First-principles data

Compound & Symmetry & System & Method & Remark & Result \\
\hline
hexagonal zirconium indium nitride Zr$_{2}$InN & P6$_{3}$/mmc, No. 194 & - & LDA+SOC & - & density of states within about 0.4 eV of the Fermi level 0.415 states/eV per atom \\
VMnAl2 & P4/mmm & Co substituting for Mn, 1 in 8 & PBEsol & - & density of states within about 0.4 eV of the Fermi level 0.737 states/eV per atom; spin polarisation near the Fermi level -16.21 %; net spin moment of the cell 14.27 μB; largest spin moment on one atom 2.319 μB \\
9R-barium ruthenate & R-3m, No. 166 & Sr on the Ba site (site 2 of 2), 1 out of 6 & HSE06 & - & density of states within about 0.4 eV of the Fermi level 0.330 states/eV per atom \\
trigonal Zr$_{3}$AlCN & P-3m1, No. 164 & Ta on the Zr site (next to 3 C), 1 out of 18 & r²SCAN & - & density of states within about 0.4 eV of the Fermi level 0.359 states/eV per atom \\
AuCu2Sn3 & R-3c & neutral Sn vacancy, 24-atom cell & HISS & - & density of states within about 0.4 eV of the Fermi level 0.294 states/eV per atom \\
tetragonal FeCo$_{2}$ intermetallic & P4/mmm, No. 123 & neutral missing Co atom (next to 8 Fe), 24-atom supercell & r2SCAN+rVV10 & - & density of states within about 0.4 eV of the Fermi level 0.668 states/eV per atom; spin polarisation near the Fermi level -59.99 %; net spin moment of the cell 51.33 μB; largest spin moment on one atom 3.068 μB \\
cubic TiW$_{7}$ intermetallic & Im-3m, No. 229 & - & PBEsol & - & density of states within about 0.4 eV of the Fermi level 0.441 states/eV per atom \\
orthorhombic VCr$_{2}$Pt$_{8}$ intermetallic & Immm, No. 71 & - & r²SCAN & - & density of states within about 0.4 eV of the Fermi level 0.687 states/eV per atom; spin polarisation near the Fermi level 14.90 %; largest spin moment on one atom 3.007 μB \\
tetragonal strontium rhodium gold nitride Sr$_{2}$RhAuN & P4/mmm, No. 123 & As on the N site, 1 out of 6 & LDA & - & density of states within about 0.4 eV of the Fermi level 0.392 states/eV per atom \\
rhombohedral Zn$_{3}$Ga$_{3}$Al intermetallic & R-3, No. 148 & - & r2SCAN+SOC & - & density of states within about 0.4 eV of the Fermi level 0.268 states/eV per atom \\
Pt2SSe2Te & Cm & Sb substituting for Te (site 2 of 2), 25% Sb & HISS & - & density of states within about 0.4 eV of the Fermi level 0.093 states/eV per atom \\
Ge3SiC & C2/m & neutral Ge vacancy (next to 1 C), 30-atom cell & r²SCAN & - & density of states within about 0.4 eV of the Fermi level 0.190 states/eV per atom \\
rutile-type iridium oxide & - & Nb on the Ir site, 1 out of 8 & r²SCAN & - & density of states within about 0.4 eV of the Fermi level 0.399 states/eV per atom \\
trigonal Ti$_{5}$NbC$_{2}$N$_{4}$ & P3m1, No. 156 & neutral Nb antisite on the Ti site (site 4 of 5), 48-atom supercell & HSE06 & doubtful: the cells may differ in a second way, such as a distortion that only some of them made, so their differences needn't come from the stated change & density of states within about 0.4 eV of the Fermi level 0.254 states/eV per atom \\
MgYCu2 & Fm-3m & Sc substituting for Y, 1 in 8 & HSE06 & - & density of states within about 0.4 eV of the Fermi level 0.589 states/eV per atom \\
trigonal hafnium zirconium tantalum nitride Hf$_{3}$Zr$_{2}$TaN$_{6}$ & P3m1, No. 156 & neutral Ta antisite on the Hf site (site 3 of 3), 48-atom supercell & HSE03 & - & density of states within about 0.4 eV of the Fermi level 0.234 states/eV per atom \\